{"formula": "α-cristobalite SiO2(101) with 4.9 single silanols per nm²", "case": "C atom (in a molecule with no bond to the surface; bonded to 2 H, N and C; one of 4 alike) of intact adsorbed SiH2(NEt2)2, coverage 0.61 per nm²", "xc": "PBEsol ΔSCF on r²SCAN+rVV10 geometries", "remark": "its lab check passed, but had no case like this", "C 1s binding energy (referenced to the vacuum level of the adsorbate-free surface, calibrated to one measured line) [eV]": 291.59}
{"formula": "clean m-ZrO₂(-111)", "case": "C atom (in C4F4; bonded to F and C, and to O of the surface) of reacted hexafluorobutadiene (split into C4F4 (on O and Zr) and 2 × F (on Zr)), coverage 0.75 per nm²", "xc": "PBEsol ΔSCF on r²SCAN+rVV10 geometries", "remark": "its lab check passed, but had no case like this; other products may be lower; less sure, as electrons probably drifted into a level that the hole pulls down", "C 1s binding energy (referenced to the vacuum level of the adsorbate-free surface, calibrated to one measured line) [eV]": 294.76}
{"formula": "clean Mo(110)", "case": "C atom (in C4H10Ga; bonded to 3 H and C; C-C 1.52 Å) of reacted GaEt3 (split into C4H10Ga (on Mo) and C2H5 (on Mo)), coverage 0.89 per nm²", "xc": "r²SCAN ΔSCF on r²SCAN+rVV10 geometries", "remark": "its lab check passed, but had no case like this; other products may be lower", "Fermi-referenced C 1s XPS binding energy calibrated to a single measured peak [eV]": 284.66}
{"formula": "H/Si(100)-(2×1) (1 ML, one H per dimer atom)", "case": "C atom (in C6H18N3Zr; bonded to 3 H and N; one of 6 alike) of the adsorbed product of the step Si-H* + Zr(NMe2)4 → Si-Zr(NMe2)3* + HNMe2, coverage 0.85 per nm²", "xc": "HSE06 ΔSCF on r²SCAN+rVV10 geometries", "remark": "its lab check passed, but had no case like this; the product may have lower forms", "C 1s binding energy (referenced to the vacuum level of the adsorbate-free surface, calibrated to one measured line) [eV]": 290.97}
{"formula": "bare α-Al2O3(0001)", "case": "C atom (bonded to 2 H and 2 C) of intact adsorbed EtCOOH, coverage 0.73 per nm²", "xc": "PBEsol ΔSCF on r²SCAN+rVV10 geometries", "remark": "at best metastable, as a reacted form is lower", "C 1s binding energy (referenced to the vacuum level of the adsorbate-free surface, calibrated to one measured line) [eV]": 291.25}
{"formula": "Ru(0001), with a quarter layer of O in hcp hollows (2×2)", "case": "C atom (bonded to 3 H and C) of intact adsorbed RuCpEt(CO)2, coverage 0.99 per nm²", "xc": "PBEsol ΔSCF on r²SCAN+rVV10 geometries", "remark": "its lab check passed, but had no case like this; at best metastable, as a reacted form is lower; the hole is probably overscreened in this small cell", "Fermi-referenced C 1s XPS binding energy calibrated to a single measured peak [eV]": 284.65}
{"formula": "β-Si₃N₄(0001) slab terminated by 6.0 NH₂ and 6.0 NH per square nanometer of surface", "case": "C atom (in C6H19HfN4; bonded to 3 H and C; one of 2 alike) of the adsorbed product of the step N-Hf(NEtMe)3* + N2H4 → N-Hf(NEtMe)2(NHNH2)* + HNEtMe (earlier: Hf(NEtMe)4 binds at N-H and loses NEtMe as HNEtMe), coverage 0.67 per nm²", "xc": "r²SCAN ΔSCF on r²SCAN+rVV10 geometries", "remark": "its lab check passed, but had no case like this; the product may have lower forms", "C 1s binding energy (referenced to the vacuum level of the adsorbate-free surface, calibrated to one measured line) [eV]": 288.62}
{"formula": "bare GaN(10-10)", "case": "C atom (bonded to 3 H and C) of intact adsorbed acetic acid, coverage 1.01 per nm²", "xc": "HSE06 ΔSCF on r²SCAN+rVV10 geometries", "remark": "its lab check passed, but had no case like this; at best metastable, as a reacted form is lower", "C 1s binding energy (referenced to the vacuum level of the adsorbate-free surface, calibrated to one measured line) [eV]": 288.89}
{"formula": "bare a-InGaZnO₄ surface", "case": "C atom (bonded to H, 2 C and Pt, and to Zn of the surface) of intact adsorbed Pt(MeCp)Me3, coverage 0.86 per nm²", "xc": "HSE06 ΔSCF on r²SCAN+rVV10 geometries", "remark": "its lab check passed, but had no case like this; one small patch, and a learned potential made the glass", "C 1s binding energy (referenced to the vacuum level of the adsorbate-free surface, calibrated to one measured line) [eV]": 290.93}
{"formula": "clean Si-Co-Si trilayer-terminated CoSi₂(111)", "case": "C atom (in CH3; bonded to 3 H, and to Si of the surface) of reacted AlMe2(OiPr) (split into C4H10AlO (on Co and Si) and CH3 (on Si)), coverage 0.91 per nm²", "xc": "r²SCAN ΔSCF on r²SCAN+rVV10 geometries", "remark": "its lab check passed, but had no case like this; other products may be lower", "Fermi-referenced C 1s XPS binding energy calibrated to a single measured peak [eV]": 283.40}
{"formula": "clean Co(0001)", "case": "C atom (in C5O5W; bonded to O and W, and to 2 Co of the surface) of reacted W(CO)6 (split into C5O5W (on Co) and CO (on Co)), coverage 1.19 per nm²", "xc": "RPBE ΔSCF on r²SCAN+rVV10 geometries", "remark": "its lab check passed, but had no case like this; other products may be lower", "Fermi-referenced C 1s XPS binding energy calibrated to a single measured peak [eV]": 285.41}
{"formula": "gaseous 1-methylcyclopentadiene (MeCpH)", "case": "C atom (bonded to H and 2 C; C-C 1.35 to 1.46 Å; the higher in binding energy of 2 such), isolated molecule", "xc": "PBEsol ΔSCF on r²SCAN+rVV10 geometries", "carbon 1s ionisation energy referred to the vacuum level and calibrated against one measured line [eV]": 290.21, "C 1s chemical shift referenced to the carbon atom bonded to 4 H in the free CH₄ molecule [eV]": -0.63}
{"formula": "amorphous HfO₂ with 6.7 OH groups/nm²", "case": "C atom (bonded to H, C and N; 0.5 Å below the adsorbate-free surface's top heavy atom) of intact adsorbed imidazole, coverage 0.84 per nm²", "xc": "r²SCAN ΔSCF on r²SCAN+rVV10 geometries", "remark": "its lab check passed, but had no case like this; one small patch, and a learned potential made the glass", "C 1s binding energy (referenced to the vacuum level of the adsorbate-free surface, calibrated to one measured line) [eV]": 290.54}
{"formula": "gaseous (1,5-cyclooctadiene)dimethylplatinum (PtMe2(cod))", "case": "C atom (bonded to 2 H and 2 C; one of 4 alike), isolated molecule", "xc": "HSE06 ΔSCF on r²SCAN+rVV10 geometries", "remark": "its lab check passed, but lacked some of these elements", "carbon 1s ionisation energy referred to the vacuum level and calibrated against one measured line [eV]": 290.71, "C 1s chemical shift referenced to the carbon atom bonded to 4 H in the free CH₄ molecule [eV]": -0.14}
{"formula": "clean Ir(111)", "case": "C atom (bonded to O, and to Ir of the surface) of intact adsorbed CO, coverage 0.98 per nm²", "xc": "r²SCAN ΔSCF on r²SCAN+rVV10 geometries", "Fermi-referenced C 1s XPS binding energy calibrated to a single measured peak [eV]": 286.12}
{"formula": "bare C54-TiSi2(001)", "case": "C atom (bonded to H and 2 C; one of 2 alike) of intact adsorbed MgCp2, coverage 0.64 per nm²", "xc": "PBEsol ΔSCF on r²SCAN+rVV10 geometries", "remark": "its lab check passed, but had no case like this; the thin slab distorts; the surface is metastable, as it has a lower form; partly dissociated, with a bond stretched by over 18%", "Fermi-referenced C 1s XPS binding energy calibrated to a single measured peak [eV]": 284.31}